First-principles data

WC gives SbNiO3 in No. 167 a density of states within about 0.2 eV of the Fermi energy of 0.453 states/eV per atom.
PBE+U gives NaFeAsO4 in R-3 a formation energy per atom of -1.73 eV per atom.